| Crystal | Symmetry | Theory | Result |
|---|---|---|---|
| PbB2S4 | I422 | DFT-PBEsol | shear modulus (Hill average) 28.32 GPa; Young's modulus (Hill average) 72.10 GPa; elastic constant C11 80.70 GPa; elastic constant C12 34.72 GPa; elastic constant C13 24.94 GPa |
| Ga4NPAs2 | P-4m2 | DFT-PBEsol | shear modulus (Hill average) 49.41 GPa; Young's modulus (Hill average) 124.9 GPa; elastic constant C11 163.1 GPa; elastic constant C12 43.46 GPa; elastic constant C13 63.61 GPa; elastic constant C33 128.5 GPa |
| Au3PdSn3 | R-3 | PET-OMat-S (machine-learned potential) | shear modulus (Hill average) 7.92 GPa; Young's modulus (Hill average) 22.71 GPa; elastic constant C11 81.13 GPa; elastic constant C12 68.61 GPa; elastic constant C13 33.84 GPa; elastic constant C33 87.67 GPa |
| Ga6AlP6As | R3m | SevenNet-0+D3(BJ) (machine-learned potential) | shear modulus (Hill average) 28.02 GPa; Young's modulus (Hill average) 75.04 GPa; elastic constant C11 116.2 GPa; elastic constant C12 58.44 GPa; elastic constant C13 55.02 GPa; elastic constant C33 131.3 GPa |